Calculated properties

Within derived from HSE06, and from the Bethe-Salpeter equation (on r2SCAN's bands, from G0W0's gap), with any spin-orbit correction, Ba4YBi2TaO12 in R3, No. 146 is found to have an optical gap (first bright exciton, SOC-corrected) of 2.24 eV.
Within derived from HSE06, and from the Bethe-Salpeter equation (on r2SCAN's bands, from G0W0's gap), with any spin-orbit correction, thoreaulite (SnTa2O6) (gap: G0W0) is found to have an optical gap (first bright exciton, SOC-corrected) of 3.54 eV.
Rb3SbF6 in P21/c (gap: G0W0) was studied in derived from HSE06, and from the Bethe-Salpeter equation (on r2SCAN's bands, from G0W0's gap), with any spin-orbit correction, where its optical gap (first bright exciton, SOC-corrected) equals 5.30 eV.
Within the Bethe-Salpeter equation (on r2SCAN's bands, from G0W0's gap), with any spin-orbit correction, Ba3In2O6 in I4/mmm, No. 139 is found to have an optical gap (first bright exciton, SOC-corrected) of 2.85 eV.
Within derived from HSE06, and from the Bethe-Salpeter equation (on r2SCAN's bands, from G0W0's gap), with any spin-orbit correction, BaMg2WN4 in I-42m, No. 121 is found to have an optical gap (first bright exciton, SOC-corrected) of 3.44 eV.